| Formula | Space group | Case | Functional | Remark | Result |
|---|---|---|---|---|---|
| In3GaAs2Sb2 | C2/m | - | DFT (PBEsol) | - | DOS near EF (about ±0.2 eV) 0.472 states/eV per atom |
| intermetallic Mg₃Y₃Au₂Cu | P6̄2m, No. 189 | (101̄0)-oriented surface, film thickness 6.5 Å | HSE06 hybrid DFT | - | DOS near EF (about ±0.2 eV) 0.690 states/eV per atom |
| intermetallic YCu₄Zn₂ | I4/mmm, No. 139 | (100)-oriented surface, film thickness 6.4 Å | HISS | - | DOS near EF (about ±0.2 eV) 0.304 states/eV per atom |
| tantalum rhodium germanide (TaRhGe) | Pnma, No. 62 | (010)-oriented surface, film thickness 7.7 Å | WC | - | DOS near EF (about ±0.2 eV) 0.787 states/eV per atom |
| sodium samarium selenide (NaSmSe₂) | R3̄m, No. 166 | - | r2SCAN meta-GGA | - | DOS near EF (about ±0.2 eV) 0.631 states/eV per atom; mean Fermi velocity ⟨vF⟩ 1.025 10⁵ m/s; near-EF spin polarization 99.94 %; maximum spin magnetic moment on a single atom 5.016 μB |
| intermetallic Ba₃Pd₂Zn₄ | C2/m, No. 12 | (001)-oriented surface, film thickness 8.8 Å | r2SCAN meta-GGA | doubtful | DOS near EF (about ±0.2 eV) 0.706 states/eV per atom |
| intermetallic AgSn₂Bi | Cmcm, No. 63 | (001)-oriented surface, film thickness 8.5 Å | GAM | - | DOS near EF (about ±0.2 eV) 0.553 states/eV per atom |
| intermetallic BaRhPtIn₂ | P4/nmm, No. 129 | (100)-oriented surface, film thickness 4.6 Å | optB88-vdW | - | DOS near EF (about ±0.2 eV) 0.541 states/eV per atom |
| manganese tin selenide (MnSnSe₄) | C2/m, No. 12 | two-dimensional crystal, 1-layer | optB86b-vdW | - | DOS near EF (about ±0.2 eV) 0.251 states/eV per atom; near-EF spin polarization 1.00 %; maximum spin magnetic moment on a single atom 2.991 μB |
| Sn2S2SeTe | Pm | sheet, 2 layers | r²SCAN+rVV10 | - | DOS near EF (about ±0.2 eV) 0.086 states/eV per atom |
| intermetallic RuFeIr₃ | C2/m, No. 12 | (100)-oriented surface, film thickness 9.7 Å | TM | - | DOS near EF (about ±0.2 eV) 1.140 states/eV per atom; near-EF spin polarization -4.28 %; maximum spin magnetic moment on a single atom 2.684 μB |
| titanium tantalum niobium carbide (TiTaNb₂C₃) | R3m, No. 160 | (112̄0)-oriented surface, film thickness 7.8 Å | r²SCAN+SOC | - | DOS near EF (about ±0.2 eV) 0.546 states/eV per atom |
| calcium iron nitride (Ca₃FeN₃) | Cmcm, No. 63 | (001)-oriented surface, film thickness 5.0 Å | PBEsol+SOC | - | DOS near EF (about ±0.2 eV) 0.350 states/eV per atom; maximum spin magnetic moment on a single atom 1.854 μB; magnitude of the largest atomic orbital magnetic moment 0.029 μB |
| FPRuSr | P4/nmm, No. 129 | (100)-oriented surface, film thickness 10.0 Å | HSE06 hybrid DFT | - | DOS near EF (about ±0.2 eV) 0.119 states/eV per atom |
| intermetallic CoNi₂Ga₆ | P3̄m1, No. 164 | - | DFT (PBEsol) | - | DOS near EF (about ±0.2 eV) 0.499 states/eV per atom |
| intermetallic Y₄IrAg₃ | P4/mmm, No. 123 | - | vdW-DF-C09 | - | DOS near EF (about ±0.2 eV) 0.768 states/eV per atom |
| hafnium selenide (Hf₃Se₂) | I4/mmm, No. 139 | - | r²SCAN+D3(BJ) | - | DOS near EF (about ±0.2 eV) 0.292 states/eV per atom |
| intermetallic CaPd₄Sn₂ | I4/mcm, No. 140 | (101)-oriented surface, film thickness 8.7 Å | DFT-LDA | - | DOS near EF (about ±0.2 eV) 0.439 states/eV per atom |
| Ta2WCo9 | P-3m1 | (0001) surface, 12.4 Å film | r2SCAN meta-GGA | - | DOS near EF (about ±0.2 eV) 1.022 states/eV per atom |
| intermetallic BaMgIn₃ | - | (100)-cut slab, thickness ≈ 7 Å, Al substituted for the outermost In | DFT (PBEsol) | - | DOS near EF (about ±0.2 eV) 0.730 states/eV per atom |
| L21 AlCo₂Mn | - | (110)-oriented surface, film thickness 9.9 Å | DFT-LDA | - | DOS near EF (about ±0.2 eV) 1.030 states/eV per atom; near-EF spin polarization 35.55 %; maximum spin magnetic moment on a single atom 2.820 μB |
| intermetallic Hf₃Mo₂Pd | Cmmm, No. 65 | - | TM | - | DOS near EF (about ±0.2 eV) 1.004 states/eV per atom |
| TlSe-type In₀.₅Ga₀.₅Se | - | (100)-oriented surface, film thickness 8.1 Å | v2-sregTM | - | DOS near EF (about ±0.2 eV) 0.129 states/eV per atom |
| intermetallic CaAu₂GaAl | P4/nmm, No. 129 | (100)-oriented surface, film thickness 8.6 Å | HSE06 hybrid DFT | doubtful | DOS near EF (about ±0.2 eV) 0.289 states/eV per atom |
| AsC₂SnTa₄ | P6̄m2, No. 187 | (112̄0)-oriented surface, film thickness 8.1 Å | r2SCAN meta-GGA | doubtful | DOS near EF (about ±0.2 eV) 0.474 states/eV per atom |
| Ni2B | Pnma | (001) surface, 6.2 Å film | r²SCAN+rVV10 | - | DOS near EF (about ±0.2 eV) 0.541 states/eV per atom |
| intermetallic Pt₅Cu | C2/m, No. 12 | (110)-oriented surface, film thickness 8.0 Å | WC | - | DOS near EF (about ±0.2 eV) 1.468 states/eV per atom |
| LaRhGe | C2/m | (001) surface, 20.7 Å film | r²SCAN+SOC | - | DOS near EF (about ±0.2 eV) 0.473 states/eV per atom |
| lanthanum zinc arsenide (LaZnAs₂) | - | (100)-cut slab, film thickness ~8 Å, plane indexed on the ordered lattice, Ag replacing the outermost Zn atoms | DFT (PBEsol) | - | DOS near EF (about ±0.2 eV) 0.507 states/eV per atom |
| intermetallic Ta₂WMn | P4/mmm, No. 123 | (110)-oriented surface, film thickness 4.4 Å | r2SCAN meta-GGA | - | DOS near EF (about ±0.2 eV) 0.917 states/eV per atom; near-EF spin polarization -40.09 %; maximum spin magnetic moment on a single atom 3.261 μB |
| intermetallic Ru₂Ni₃Al₅ | Cmmm, No. 65 | (100)-oriented surface, film thickness 6.1 Å | r2SCAN meta-GGA | - | DOS near EF (about ±0.2 eV) 0.659 states/eV per atom |
| scandium oxide (Sc₂O) | P3̄m1, No. 164 | - | HSE06 hybrid DFT | - | DOS near EF (about ±0.2 eV) 0.623 states/eV per atom; mean Fermi velocity ⟨vF⟩ 3.955 10⁵ m/s |